According to vdW-DF-cx, Cu3Au-type VPt₃ (ε_[111] = +2%, uniaxial) has a lowest ω_opt(Γ) (< 0 if imaginary) of 105.1 cm^-1. According to DFT (PBEsol), PbZn₃S₄ in P4̄3m has a theoretical band gap Eg of 0.61 eV. According to hybrid DFT (HSE06), CdIr2Sn2 in P-3m1 (+2% biaxial strain in the (0001) plane) has a cell volume per atom of 19.7 A^3/atom. At the DFT (PBEsol) level, MgZn4S3Te2 in Imm2 (-2% uniaxial strain along [100]) (remark: without LO-TO splitting) shows a highest phonon wavenumber at q = 0 (without LO–TO splitting) of 354 cm^-1. According to SCAN+rVV10, Ni₂Sn in P4/nmm has a theoretical band gap Eg of 0.00 eV. According to PET-OMat-S (machine-learned potential), Ti₆LiZn₂Sn₃ in C2/m has a polycrystalline shear modulus in the Voigt-Reuss-Hill approximation of 53.41 GPa, a Young's modulus (Voigt–Reuss–Hill average) of 136.0 GPa, a largest normal-mode wavenumber at the simulation cell's Brillouin-zone center of 421.7 cm^-1, a mixing energy relative to Ti₂ZnSn and Ti₂LiSn in the P4/mmm structure of -7.520 meV atom⁻¹, an isotropic Poisson ratio (VRH) of 0.273 and a polycrystalline longitudinal sound velocity of 5.241 km/s. At the SevenNet-l3i5 (machine-learned potential) level, GaAl₃BAs₅ in R3m shows a cell volume per atom of 21.7 A^3/atom. According to r²SCAN0, ordered Cd₀.₈Zn₀.₂S₀.₂Te₀.₈ in R3m (-1.5% biaxial strain parallel to (112̄0)) has a theoretical Eg^dir of 2.072 eV, a ΔE vs. the undeformed cell of 3.546 meV atom⁻¹ and a ⟨σ∥⟩ (tension positive) of -1.201 GPa. According to hybrid DFT (HSE06), Ba4MgSe5 in R-3m has a ρ_calc of 4.888 g/cm³, an avg. NN distance rNN of 3.178 angstrom, an a-axis lattice constant of 4.531 angstrom, a lattice parameter c of 55.51 angstrom and a mean distance d_avg of the 6 nearest atoms from the Ba site of 3.275 angstrom. According to hybrid DFT (HSE06), Ba₄N₂HBr in R3̄m (-1.5% biaxial strain parallel to (0001)) has a theoretical Eg^dir of 2.065 eV. At the PBEsol+U level, Na2CuPS4 in I-42m shows a theoretical band gap Eg of 1.65 eV. At the LDA (VWN) level, Nb₂Pd₂LiAg in Amm2 (in the Zr₂Pd₂LiAg lattice) shows a density of electronic states g(E) within roughly 0.2 eV on either side of the Fermi level of 0.854 states/eV per atom.